cubic Ir₄InSb₁₂ in Im-3, Mössbauer hyperfine parameters of 121Sb
functional: r²SCAN
Sb Mössbauer isomer shift with respect to InSb: -0.37 mm/s
quadrupolar coupling constant at the Sb nucleus: 7.05 mm/s
Vzz(Sb): -16.1 ×10²¹ V/m²
electric field gradient asymmetry η at the antimony nucleus: 0.72

monoclinic Mg₈In₂Sb in C2/m, Mössbauer hyperfine parameters of 121Sb
functional: r²SCAN
Sb Mössbauer isomer shift with respect to InSb: -0.97 mm/s
quadrupolar coupling constant at the Sb nucleus: -1.67 mm/s
Vzz(Sb): 3.81 ×10²¹ V/m²
electric field gradient asymmetry η at the antimony nucleus: 0.36